formula; symmetry; system; method; result
rhombohedral SrBaSbBr; R3m; on the lattice of BaSrSbI; r²SCAN; "elastic constant C33 23.48 GPa; elastic constant C44 3.57 GPa; ν_VRH 0.375; v_L (polycrystal) 2.279 km/s; transverse elastic wave velocity in the polycrystal 1.018 km/s; Debye characteristic temperature from elastic data 97.34 K"
rhombohedral GeHfO3; R3m; -; HSE; "elastic constant C33 138.0 GPa; elastic constant C44 46.17 GPa; ν_VRH 0.326; v_L (polycrystal) 5.341 km/s; transverse elastic wave velocity in the polycrystal 2.712 km/s; Debye characteristic temperature from elastic data 376.1 K"
hexagonal Sc2AsSb; P63/mmc; -; r²SCAN; "elastic constant C33 140.6 GPa; elastic constant C44 68.78 GPa; ν_VRH 0.242; v_L (polycrystal) 5.343 km/s; transverse elastic wave velocity in the polycrystal 3.117 km/s; Debye characteristic temperature from elastic data 361.3 K"
rhombohedral GaZnAg2Y4; R-3m; -; r²SCAN; "elastic constant C33 121.6 GPa; elastic constant C44 29.44 GPa; ν_VRH 0.301; v_L (polycrystal) 4.255 km/s; transverse elastic wave velocity in the polycrystal 2.269 km/s; Debye characteristic temperature from elastic data 263.8 K"
tetragonal ScYSb; P4/nmm; -; WC; "elastic constant C33 162.0 GPa; elastic constant C44 39.34 GPa; ν_VRH 0.258; v_L (polycrystal) 4.913 km/s; transverse elastic wave velocity in the polycrystal 2.806 km/s; Debye characteristic temperature from elastic data 318.0 K"
Zr2AlO; P63/mmc; on the lattice of Ti2AlO; HSE; "elastic constant C33 499.8 GPa; elastic constant C44 223.0 GPa; ν_VRH 0.316; v_L (polycrystal) 8.517 km/s; transverse elastic wave velocity in the polycrystal 4.420 km/s; Debye characteristic temperature from elastic data 632.2 K"
tetragonal NbHf4N4; I4/m; -; HSE; "elastic constant C33 507.8 GPa; elastic constant C44 141.0 GPa; ν_VRH 0.240; v_L (polycrystal) 6.114 km/s; transverse elastic wave velocity in the polycrystal 3.575 km/s; Debye characteristic temperature from elastic data 508.6 K"
Ru2CoAl4; P4/mmm; -; r²SCAN; "elastic constant C33 302.1 GPa; elastic constant C44 82.52 GPa; ν_VRH 0.276; v_L (polycrystal) 6.850 km/s; transverse elastic wave velocity in the polycrystal 3.808 km/s; Debye characteristic temperature from elastic data 523.3 K"
tetragonal Ta8N; P42/mnm; -; GGA-PBEsol; "elastic constant C33 326.2 GPa; elastic constant C44 89.98 GPa; ν_VRH 0.340; v_L (polycrystal) 4.533 km/s; transverse elastic wave velocity in the polycrystal 2.234 km/s; Debye characteristic temperature from elastic data 294.5 K"
hexagonal boron(III) chloride; P63/m; at 8 GPa; HSE06+D3; "elastic constant C33 66.21 GPa; elastic constant C44 11.92 GPa; ν_VRH 0.303"
Sc3TaSn2; P-3m1; -; GGA-PBEsol; "elastic constant C33 152.5 GPa; elastic constant C44 42.64 GPa; ν_VRH 0.310; v_L (polycrystal) 4.545 km/s; transverse elastic wave velocity in the polycrystal 2.386 km/s; Debye characteristic temperature from elastic data 290.2 K"
tetragonal SnNiAg2; P4/nmm; -; r²SCAN; "elastic constant C33 113.0 GPa; elastic constant C44 40.59 GPa; ν_VRH 0.381; v_L (polycrystal) 3.814 km/s; transverse elastic wave velocity in the polycrystal 1.672 km/s; Debye characteristic temperature from elastic data 220.3 K"
Hg2CdTe3; P-3m1; -; DFT-LDA; "elastic constant C33 87.73 GPa; elastic constant C44 25.97 GPa; ν_VRH 0.340; v_L (polycrystal) 3.171 km/s; transverse elastic wave velocity in the polycrystal 1.561 km/s; Debye characteristic temperature from elastic data 174.6 K"
Sr4CaZn; P4/mmm; -; HSEsol; "elastic constant C33 20.98 GPa; elastic constant C44 9.74 GPa; ν_VRH 0.290; v_L (polycrystal) 2.971 km/s; transverse elastic wave velocity in the polycrystal 1.617 km/s; Debye characteristic temperature from elastic data 152.5 K"
trigonal magnesium hexafluorostannate; P312; -; HSE; "elastic constant C33 114.3 GPa; elastic constant C44 51.82 GPa; ν_VRH 0.205; v_L (polycrystal) 4.808 km/s; transverse elastic wave velocity in the polycrystal 2.928 km/s; Debye characteristic temperature from elastic data 411.5 K"
hexagonal Al2InC; P63/mmc; -; r²SCAN; "elastic constant C33 245.3 GPa; elastic constant C44 27.73 GPa; ν_VRH 0.260; v_L (polycrystal) 6.144 km/s; transverse elastic wave velocity in the polycrystal 3.501 km/s; Debye characteristic temperature from elastic data 472.5 K"